r2SCAN+rVV10 predicts that H$_2$O$_2$ adsorbate on a bare α-Al$_2$O$_3$(0001) slab (coverage 0.73 per nm², intact) has an adsorption energy (negative if bound) of -1.60 eV.
r²SCAN gives an O vacancy near the interface of amorphous Al2O3 on bixbyite In2O3(001) (5.2 Å into the amorphous Al2O3 from interface 1, total charge 0, reaction: the O vacancy + H2 → 2 H on its cations) (remark: one path at one site in one model; only H's modes are counted; not checked against measurements) a zero-point correction to the forward barrier (with hydrogen) of -0.022 eV, a zero-point correction to the forward barrier (with deuterium) of -0.016 eV, a zero-point correction to the reverse barrier (with hydrogen) of -0.033 eV, a zero-point correction to the reverse barrier (with deuterium) of -0.024 eV, a zero-point correction to the reaction energy (with hydrogen) of 0.011 eV and a zero-point correction to the reaction energy (with deuterium) of 0.008 eV.